{"formula": "Mg2Pd4Cu2B", "sg": "I4/mmm, No. 139", "xc": "DFT (r2SCAN)", "ΔEf [eV per atom]": -0.45}
{"formula": "Ba5Re3O15Br", "sg": "P6_3cm, No. 185", "xc": "DFT (r2SCAN)", "ΔEf [eV per atom]": -2.57}